{"compound": "monoclinic ordered LiAlSe0.5Te1.5", "space_group": "C2, No. 5", "method": "HSE06", "remark": "doubtful: it includes the strain energy of another functional's geometry", "formation energy [eV/atom]": -0.9}
{"compound": "monoclinic Zn4CdMgS6", "space_group": "Cm, No. 8", "method": "PBEsol", "formation energy [eV/atom]": -0.9}
{"compound": "cubic Laves phase Co2Ti", "method": "PBEsol", "formation energy [eV/atom]": -0.3}
{"compound": "tetragonal PbAlTa4", "space_group": "I422, No. 97", "method": "PBEsol", "formation energy [eV/atom]": 0.3}
{"compound": "MgVCo4Ga2", "space_group": "P4/mmm", "method": "OFR2", "remark": "doubtful: it includes the strain energy of another functional's geometry", "formation energy [eV/atom]": -0.3}
{"compound": "orthorhombic TaMo2TiSi4", "space_group": "Pmm2, No. 25", "method": "LAK", "remark": "doubtful: it includes the strain energy of another functional's geometry", "formation energy [eV/atom]": -0.2}
{"compound": "NbMnC", "space_group": "P-62m", "method": "rSCAN", "remark": "doubtful: it includes the strain energy of another functional's geometry", "formation energy [eV/atom]": -0.2}
{"compound": "monoclinic SnZn6Sc6Ge2", "space_group": "C2/m, No. 12", "method": "vdW-DF-cx", "remark": "doubtful: it includes the strain energy of another functional's geometry", "formation energy [eV/atom]": -0.5}
{"compound": "Lu2InSi2", "space_group": "Immm", "method": "r²SCAN", "formation energy [eV/atom]": -0.6}
{"compound": "tetragonal Al3CuP2S2", "space_group": "P-4m2, No. 115", "method": "PBEsol", "formation energy [eV/atom]": -0.7}
{"compound": "NbCu2Al", "space_group": "Fm-3m", "method": "PET-OMat-S (machine-learned potential)", "formation energy [eV/atom]": -0.1}
{"compound": "monoclinic SnCdCu2S2Se2", "space_group": "C2, No. 5", "method": "r²SCAN", "formation energy [eV/atom]": -0.5}
{"compound": "monoclinic Ti3Te2Se", "space_group": "C2/m, No. 12", "method": "LDA", "remark": "doubtful: it includes the strain energy of another functional's geometry", "formation energy [eV/atom]": -0.9}
{"compound": "rhombohedral InSc2S", "space_group": "R-3m, No. 166", "method": "PBEsol", "formation energy [eV/atom]": -1.3}
{"compound": "orthorhombic IrLu5LaS2", "space_group": "Amm2, No. 38", "method": "HSE06", "remark": "doubtful: it includes the strain energy of another functional's geometry", "formation energy [eV/atom]": -0.9}
{"compound": "trigonal ordered Hf0.5Zr1.5SiC3", "space_group": "P3m1, No. 156", "method": "r²SCAN", "formation energy [eV/atom]": -0.2}
{"compound": "hexagonal ZnCuAgY3Li3", "space_group": "P-6, No. 174", "method": "r²SCAN", "formation energy [eV/atom]": -0.2}
{"compound": "hexagonal Ni6HfGe6", "space_group": "P6/mmm, No. 191", "method": "PBEsol", "formation energy [eV/atom]": -0.4}
{"compound": "monoclinic ordered MgGeP1.5As0.5", "space_group": "Pm, No. 6", "system": "P1 order with 58% unlike pairs", "method": "PBEsol", "formation energy [eV/atom]": -0.2}
{"compound": "rhombohedral Al2RuTi2", "space_group": "R3m, No. 160", "method": "SevenNet-0 (machine-learned potential)", "formation energy [eV/atom]": -0.4}
{"compound": "monoclinic Pt5Ni3Si4", "space_group": "C2, No. 5", "method": "optPBE-vdW", "formation energy [eV/atom]": -0.5}
{"compound": "LiRhSi2", "space_group": "P4/nmm", "method": "r²SCAN+SOC", "formation energy [eV/atom]": -0.4}
{"compound": "monoclinic Pt2TiSnSe8", "space_group": "P2/m, No. 10", "method": "LDA", "remark": "doubtful: it includes the strain energy of another functional's geometry", "formation energy [eV/atom]": -0.5}
{"compound": "cubic RbTl2AsF6", "space_group": "Fm-3m, No. 225", "method": "LAK", "formation energy [eV/atom]": -2.3}